crystal	system	theory	remark	smallest bond length d(O–In) [angstrom]	maximum O–In bond length [angstrom]	O–Ti(ads) bond length [angstrom]
bare bixbyite In2O3(111)	surface O atom (bonded to 2 In, and to Ti of the adsorbate; 0.1 Å below the adsorbate-free surface's top heavy atom) beside reacted TiCl4 (split into Cl3Ti (on In and O) and Cl (on In)), coverage 0.56 per nm²	r2SCAN+rVV10	other products may be lower	2.22	2.26	1.82